Computed values

GaN (wurtzite), Ca content 33.3% and Ta content 16.7% of cation sites, cell and ions relaxed to zero stress, one Ga24Ca16Ta8N48 SQS cell, single ferroelectric domain by PBEsol (remark: the same calculation in r2SCAN+rVV10 missed its lab check; uncertain, as one strain is very soft; functionals disagree widely) → piezoelectric coefficient d33 23.5 pm/V
wurtzite AlN with Li on 8.33% of the cation sites and Ti on 16.7% of the cation sites, stress-free, one quasi-random Al36Ti8Li4N48 cell, single domain by r²SCAN+rVV10 (remark: this method missed its lab check) → piezoelectric coefficient d33 11.2 pm/V, piezoelectric coefficient d31 -3.9 pm/V, piezoelectric coefficient d15 -2.1 pm/V, piezoelectric strain coefficient d33,f of a laterally clamped film, along c 7.68 pm/V
wurtzite AlN alloyed with Lu at 16.7% of the cation sites, cell and ions relaxed to zero stress, one Al40Lu8N48 SQS cell, single ferroelectric domain by LDA (remark: the same calculation in r2SCAN+rVV10 missed its lab check) → piezoelectric coefficient d33 11.6 pm/V, piezoelectric coefficient d31 -4.7 pm/V, piezoelectric coefficient d15 -3.5 pm/V, piezoelectric strain coefficient d33,f of a laterally clamped film, along c 7.23 pm/V
polar orthorhombic (Pca21) HfO2 with Sr on 6.25% of the cation sites and compensating vacancies on 3.12% of the O sites, stress-free, one quasi-random Hf30Sr2O62 cell, single domain, axis 1 the long one and 3 along the polarization as counted from fluorite by LDA (remark: not checked against measurements) → piezoelectric coefficient d33 -2.8 pm/V, piezoelectric coefficient d31 -0.5 pm/V, piezoelectric coefficient d32 -3.1 pm/V, piezoelectric coefficient d15 -2.0 pm/V, piezoelectric coefficient d24 5.9 pm/V, piezoelectric strain coefficient d33,f of a laterally clamped film, along c -4.06 pm/V
wurtzite ZnO alloyed with Cd at 33.3% of the cation sites, cell and ions relaxed to zero stress, one Zn32Cd16O48 SQS cell, single ferroelectric domain by HSE06 (remark: the same calculation in r2SCAN+rVV10 missed its lab check) → piezoelectric coefficient d33 14.9 pm/V, piezoelectric coefficient d31 -7.0 pm/V, piezoelectric coefficient d15 -13.2 pm/V, piezoelectric strain coefficient d33,f of a laterally clamped film, along c 7.12 pm/V
polar orthorhombic (Pca21) HfO2 with Dy on 12.5% of the cation sites and compensating vacancies on 3.12% of the O sites, stress-free, one quasi-random Hf28Dy4O62 cell, single domain, axis 1 the long one and 3 along the polarization as counted from fluorite by PBEsol (remark: not checked against measurements) → piezoelectric coefficient d33 -1.1 pm/V, piezoelectric coefficient d31 3.1 pm/V, piezoelectric coefficient d32 -3.5 pm/V, piezoelectric coefficient d15 5.6 pm/V, piezoelectric coefficient d24 9.5 pm/V, piezoelectric strain coefficient d33,f of a laterally clamped film, along c -1.41 pm/V
wurtzite GaN with Ca on 12.5% of the cation sites and Hf on 12.5% of the cation sites, stress-free, one quasi-random Ga36Ca6Hf6N48 cell, single domain by r²SCAN+rVV10 (remark: this method missed its lab check) → piezoelectric coefficient d33 8.6 pm/V, piezoelectric coefficient d31 -3.6 pm/V, piezoelectric coefficient d15 -3.7 pm/V, piezoelectric strain coefficient d33,f of a laterally clamped film, along c 5.45 pm/V
wurtzite AlN with Be on 6.25% of the cation sites and compensating vacancies on 2.08% of the N sites, cell and ions relaxed to zero stress, one Al45Be3N47 SQS cell, single ferroelectric domain by r2SCAN (remark: the same calculation in r2SCAN+rVV10 missed its lab check) → piezoelectric coefficient d33 5.3 pm/V, piezoelectric coefficient d31 -2.1 pm/V, piezoelectric coefficient d15 -2.2 pm/V, piezoelectric strain coefficient d33,f of a laterally clamped film, along c 4.14 pm/V